First-principles data

compound; symmetry; system; theory; remark; result
β-Si3N4(0001) with 6.0 OH and 6.0 NH per nm²; -; "band of the bend of OH bonded to Si (mixed with the bend of NH bonded to two Si; motion of the slab's own bonds; 9 modes per cell), 1.5 nm² cell"; r2SCAN+rVV10; such values missed their lab check in r2SCAN+rVV10; "harmonic wavenumber of the band's lowest mode 990 cm-1; harmonic wavenumber of the band's highest mode 1017 cm-1; harmonic wavenumber (as seen by a field normal to the surface) 1017 cm-1; harmonic wavenumber (as seen by a field parallel to the surface) 990 cm-1"
cubic Mo; Im3̄m; substitutional Ti (Mo site) at the 1/2⟨111⟩ dislocation of screw character, b = 1/2⟨111⟩, line direction ⟨111⟩, defect spacing of 8.1 Å along the line; DFT-PBEsol; "the same calculation in r2SCAN missed its lab check in other metals; only the best place tried, as it's hardly bound or is repelled"; binding energy to the dislocation (positive if they attract) 0.01 eV